DFT results

According to PET-OMAD-S (machine-learned potential), W2MoO9 (Cmmm) has a volume of 15.0 Å³/atom. According to LDA, Ba2ZrTiO6 (Fm-3m) has a volume of 13.2 Å³/atom. At the PBEsol level, NbCoCu (Imma) (-1.2% uniaxial strain along [001]) shows a volume of 12.7 Å³/atom. At the AM05 level, intermetallic Hf4Ta3 (Imm2) (at 6 GPa) shows a volume of 19.0 Å³/atom.